- SnSi3C2Ge2 in P3m1, Sb substituting for Sn, 1 in 4: GFN1-xTB (tight binding) DOS within ~0.4 eV of EF 0.165 states/eV per atom
- osbornite (TiN), sulfur substitutional on nitrogen, 25% S substitution: PBEsol DOS within ~0.4 eV of EF 0.554 states/eV per atom
- WC-type NbN, tantalum substitutional on niobium, 12.5% Ta substitution: LDA DOS within ~0.4 eV of EF 0.125 states/eV per atom
- tetragonal hafnium titanium nitride (HfTiN₂) in P4/mmm: PBEsol DOS within ~0.4 eV of EF 0.389 states/eV per atom
- ZrGa3 in C2/m, neutral H interstitial, 32-atom cell: LDA DOS within ~0.4 eV of EF 0.244 states/eV per atom
- Al3Co in Pm-3m: LDA DOS within ~0.4 eV of EF 0.386 states/eV per atom, modulus of rigidity (Hill average) 69.69 GPa, polycrystalline Young's modulus (Hill) 179.7 GPa, max. Γ phonon freq. (computed cell) 415.2 cm-1, enthalpy of mixing ΔH_mix with respect to pure Fm3̄m aluminum and Fm3̄m cobalt -249.5 meV atom⁻¹, Poisson's ratio νH in the Hill approximation 0.289
- cubic iron aluminum gallium oxide (Fe₄AlGaO₈) in F4̄3m: PBEsol (remark: doubtful) DOS within ~0.4 eV of EF 0.399 states/eV per atom, spin polarisation near the Fermi level -81.31 %
- A15 Ti₃Ir, cadmium substitutional on iridium, 25% Cd substitution: r2SCAN DOS within ~0.4 eV of EF 1.188 states/eV per atom
- WMoAl10 in P312: PBEsol DOS within ~0.4 eV of EF 0.191 states/eV per atom
- trigonal Zr₂S₃Se in P3m1, neutral zirconium interstitial, periodic cell with 24 atoms: revTPSS DOS within ~0.4 eV of EF 0.462 states/eV per atom
- trigonal ruthenium nickel silicide (RuNi₂Si₆) in P3̄m1: r2SCAN DOS within ~0.4 eV of EF 0.255 states/eV per atom
- h-ZrRuP in P-62m, As substituting for P (next to 3 Ru and 6 Zr), 16.7% As: r2SCAN DOS within ~0.4 eV of EF 0.490 states/eV per atom
- tetragonal Cd₂Al₅ intermetallic in I4/mmm, lithium substitutional on cadmium, 1/10 substitution: PBEsol DOS within ~0.4 eV of EF 0.372 states/eV per atom
- Fe2P-type Pt2Ge in P-62m: MS2 DOS within ~0.4 eV of EF 0.207 states/eV per atom
- hexagonal tantalum niobium nitride (Ta₂NbN₃) in P6̄m2, neutral nitrogen vacancy (next to 3 Nb and 3 Ta), periodic cell with 24 atoms: vdW-DF-cx DOS within ~0.4 eV of EF 0.253 states/eV per atom
- B2 RuAl in Pm-3m, Cd substituting for Al, 1 in 16: r2SCAN DOS within ~0.4 eV of EF 0.779 states/eV per atom
- tetragonal TaSiAs in P4/nmm, zirconium substitutional on tantalum, 12.5% Zr substitution: PBE DOS within ~0.4 eV of EF 0.255 states/eV per atom
- trigonal NbWCN in P3m1: SCAN DOS within ~0.4 eV of EF 0.228 states/eV per atom
- MoSiC2 in P-4m2, Sb substituting for Mo, 1 in 8: PBEsol DOS within ~0.4 eV of EF 0.584 states/eV per atom
- tantalum sulfide (TaS₂), sheet: PBEsol DOS within ~0.4 eV of EF 0.443 states/eV per atom
- rhombohedral TiNbRu₄Al₂ intermetallic in R3̄m, molybdenum substitutional on niobium, 1/4 substitution: LDA (remark: doubtful) DOS within ~0.4 eV of EF 0.391 states/eV per atom
- orthorhombic TaNbRu₅Co intermetallic in Immm, zirconium substitutional on niobium, 1/4 substitution: PBE+rVV10L DOS within ~0.4 eV of EF 1.157 states/eV per atom
- trigonal ScZr intermetallic in P3m1: PBE DOS within ~0.4 eV of EF 1.406 states/eV per atom
- hexagonal titanium chromium boride (TiCrB) in P6̄2m, chlorine substitutional on boron (next to 6 Cr and 3 Ti), 16.7% Cl substitution: PBEsol DOS within ~0.4 eV of EF 0.747 states/eV per atom, spin polarisation near the Fermi level -14.79 %, M_tot per cell 5.715 Bohr magnetons, maximum local spin moment 0.897 Bohr magnetons